First-principles data

Formula & Symmetry & Method & Formation enthalpy [eV per atom] \\
\hline
Pd$_2$Pt$_3$Ga & C2/m & DFT-r2SCAN & -0.32 \\